Calculated properties

## cubic Cd3 Mg1 O4 (space group Pm-3m)
MACE-MPA-0 (machine-learned potential) results
remark: doubtful: the cell and its end members may not have kept one structure
energy of mixing ΔE_mix (reference states: CdO and MgO, both in space group Fm-3m): 85.46 meV atom⁻¹